Calculations on Mn3FeGe2 (Ibam) with r²SCAN yield a net moment of 0.00 μB per atom.
Calculations on BaSrCuSi (R3m) with r²SCAN yield a net moment of 0.00 μB per atom.